DFT results

* monoclinic zirconium dioxide, -4.5% uniaxial strain along [001]: r2SCAN (remark: doubtful) mh* (harmonic average over directions) 1.714 m0
* SiI3F (Pnma), at 4.5 GPa: HSE06+D3(BJ) (remark: doubtful) mh* (harmonic average over directions) 0.740 m0
* Hg2Zn5S7 (I-4m2), -1% biaxial strain in the (001) plane: PBEsol mh* (harmonic average over directions) 0.335 m0, energy difference ΔE with respect to the unstrained lattice 0.993 meV atom⁻¹, direction-averaged in-plane stress σip (positive for tension) -0.771 GPa
* Ba3As2O8 (R-3m): TASK mh* (harmonic average over directions) 2.515 m0